DFT results

## CoI₃ (C2/m), nanosheet, 1L
LDA results
directional harmonic mean hole mass ⟨1/mh*⟩⁻¹: 5.311 m₀

## As2OS2 (P1)
r²SCAN+rVV10 results
directional harmonic mean hole mass ⟨1/mh*⟩⁻¹: 0.503 m₀